Calculated properties

hybrid DFT (HSE06) predicts that V migration by the interstitial mechanism in HfO2 (space group Pca21) (path: the lowest for long-range travel along one line, charge +2) (remark: depends on the cell's size; the supercell may bias an open shell's anisotropy; not checked against measurements) has a lowest principal value of the saddle's elastic dipole less the ground state's orientation average (positive if it expands the crystal) of -20.1 eV, a middle principal value of the saddle's elastic dipole less the ground state's orientation average (positive if it expands the crystal) of -7.3 eV and a highest principal value of the saddle's elastic dipole less the ground state's orientation average (positive if it expands the crystal) of 12.7 eV.
DFT (r2SCAN) predicts that interstitial phosphorus diffusion in CuAu-I ordered In0.5Ga0.5As (space group P-4m2, no. 115) (an ordered alloy, path: the lowest for long-range travel within one plane, charge +1) (remark: a rival form or path lies close; not checked against measurements) has a lowest principal value of the saddle's elastic dipole less the ground state's orientation average (positive if it expands the crystal) of -5.3 eV, a middle principal value of the saddle's elastic dipole less the ground state's orientation average (positive if it expands the crystal) of -2.0 eV and a highest principal value of the saddle's elastic dipole less the ground state's orientation average (positive if it expands the crystal) of 2.9 eV.